| Compound | Space group | Case | Functional | Calculated band gap [eV] | expt. |
|---|---|---|---|---|---|
| Al2NbW5 | Cmmm, #65 | - | optB88-vdW | 0.00 | - |
| tantalum diselenide | Fmm2, #42 | +2% equibiaxial strain in (010), other strain components zero | r²SCAN-L | 0.00 | unstrained TaSe2 (phase not stated): band gap 0 eV (a metal, no gap) |
| Sr2CrTaO6 | P4/mbm, #127 | ferromagnetic order | HSE06 | 1.97 | - |
| TiIn2AlO6 | R3, #146 | biaxially strained by -2% in the (0001) plane | r²SCAN-L | 0.00 | - |
| C23H6F10O2S2 | P-1, #2 | P = 2 GPa | r²SCAN+D3(BJ) | 1.28 | - |
| Ba2IrRhTa2F2 | P-4m2 | - | PBEsol | 0.00 | - |
| Pd7Cd | Fm-3m, #225 | - | HSE06 | 0.00 | - |
| Ba2La2O5 | P21/c, #14 | biaxially strained by +1.5% in the (001) plane | PBE0 | 6.00 | - |
| Ca2LaAuTe4 | P2/m | - | HSE06 | 0.58 | - |
| Ba2GeF8 | C2/m, #12 | - | WC | 5.18 | - |
| PuGa2 | P6/mmm, #191 | +2.25% equibiaxial strain in (11-20), other strain components zero | PBEsol | 0.00 | - |
| C16H28N2O2Zn | C2, #5 | - | r2SCAN | 3.13 | - |